Simulation summary

| Formula | Theory | Remark | Result |
|---|---|---|---|
| gas-phase protolysis MgCp2 + HI → MgCpI + CpH | PBE0-D3(BJ)//ωB97X-D3(BJ) | - | ΔH_rxn at 298 K -51.1 kJ mol⁻¹ |
| insertion reaction Pt(CH3)2(CO)2 + SiHCl → Pt(SiHClCH3)(CH3)(CO)2 in the gas phase | ωB97M-V//ωB97X-D3(BJ) | this method missed its lab check on transition metals' reaction enthalpies | ΔH_rxn at 298 K -288.3 kJ mol⁻¹; free enthalpy of reaction ΔrG at 100 °C and 1 bar -222.7 kJ mol⁻¹; free enthalpy of reaction ΔrG at 200 °C and 1 bar -204.8 kJ mol⁻¹; free enthalpy of reaction ΔrG at 300 °C and 1 bar -187.0 kJ mol⁻¹; free enthalpy of reaction ΔrG at 400 °C and 1 bar -169.4 kJ mol⁻¹ |
| the gas-phase ligand exchange SiH2(CH3)(N(CH3)2) + SiH4 → SiH3N(CH3)2 + SiH3CH3 | PW6B95-D3(BJ)//ωB97X-D3(BJ) | not checked against measurements | ΔH_rxn at 298 K 5.5 kJ mol⁻¹ |
| protonolysis reaction MoO2Br2(g) + CH3CH2OH(g) → MoO2(CH3CH2O)Br(g) + HBr(g) | CCSD(T)//ωB97X-D3(BJ) | the same calculation in ωB97M-V missed its lab check on transition metals' reaction enthalpies | ΔH_rxn at 298 K 7.7 kJ mol⁻¹ |